Calculated properties

1. Pd3Al7 (Im-3m): PBEsol volume per atom 16.5 Å^3/atom
2. LaPrCr2O6 (Pmc21): PBE+U ΔHf -3.16 eV atom⁻¹
3. GeBi4Te7 (P-3m1): rVV10 ΔHf -0.21 eV atom⁻¹ [measured: formation enthalpy = -191 kJ/mol]
4. ZrSi2 (Cmcm), +3.6% biaxial strain in the (001) plane: PBE maximum first-shell bond length around zirconium 3.106 Å, ε⊥ (normal to the (001) plane) -1.882 %
5. TaSnS4 (P-6m2): rev-vdW-DF2 lowest zone-center optical phonon frequency (negative if imaginary) -26.81 1/cm
6. InAlPSb (Pmm2), +3% shear strain between [010] and [100]: MACE-MPA-0 (machine-learned potential) lowest zone-center optical phonon frequency (negative if imaginary) 66.19 1/cm
7. rutile VO2, +0.8% biaxial strain in the (100) plane: PBEsol lattice constant c 2.829 Å, ρ 4.734 g/cm3, avg. NN distance rNN 1.912 Å, shortest bond length from O to its first coordination sphere 1.912 Å, maximum first-shell bond length around oxygen 1.921 Å, ε⊥ (normal to the (100) plane) -1.001 % [measured: unstrained VO2 (rutile R, P42/mnm): a = 4.55, c = 2.86 Å (high-temperature phase); unstrained VO2 (tetragonal, P42/mnm): density = 4.65 g/cm³ (theoretical density)]
8. WMoSe2Te2 (P-6m2): MACE-MPA-0 (machine-learned potential) (remark: doubtful: it includes the strain energy of another functional's geometry) ΔHf -0.39 eV atom⁻¹